Calculated properties

DFT-LDA predicts that CaCoNiGe2 (space group I-4m2) (under biaxial strain of -1% in the (001) plane) has a density of states within about 0.2 eV of the Fermi level of 0.761 states/eV per atom and a largest spin moment on one atom of 0.000 μB.

r2SCAN-L gives ScGa2Al2 (space group I4/mmm) (at the lattice parameters of YbGa2Al2) a density of states within about 0.2 eV of the Fermi level of 0.560 states/eV per atom.

r²SCAN gives CaIrGeSn (space group Cmc21) (at 2 gigapascals) a density of states within about 0.2 eV of the Fermi level of 0.345 states/eV per atom.

HSE predicts that PbSiCSn (space group Pmm2) (at the lattice parameters of GeSiCSn) has a density of states within about 0.2 eV of the Fermi level of 0.126 states/eV per atom.

HISS predicts that PuSi (space group Pm-3m) has a density of states within about 0.2 eV of the Fermi level of 1.615 states/eV per atom, a spin polarisation near the Fermi level of 45.55 %, a largest spin moment on one atom of 4.679 μB and an energy relative to the Pnma structure of 1100 meV/atom.

DFT-LDA predicts that U2IrC2 (space group I4/mmm) has a density of states within about 0.2 eV of the Fermi level of 1.740 states/eV per atom, a spin polarisation near the Fermi level of 37.04 % and a largest spin moment on one atom of 0.425 μB.

WC gives Mo3Ru4Co (space group Cmm2) a density of states within about 0.2 eV of the Fermi level of 0.940 states/eV per atom.

HSEsol predicts that SrAuSn3 (space group I4mm) has a density of states within about 0.2 eV of the Fermi level of 0.255 states/eV per atom.